crystal  symmetry  case  theory  remark  energy difference ΔE relative to the ferromagnetically initialised solution [meV per Cr atom]
Cr5Al2CN2  R-3m  ↑↓↑↓ spin stacking of (11-20) planes  DFT (LDA)  doubtful: it includes the strain energy of another functional's geometry  -2.34
Cr2ZrS4  C2/m  spin-restricted  vdW-DF2  doubtful: it includes the strain energy of another functional's geometry  681.8